{"formula": "monoclinic HfZr2N3 (hafnium zirconium nitride)", "sg": "#11", "xc": "rev-vdW-DF2", "DOS near EF (about ±0.4 eV) [states/eV per atom]": 0.319}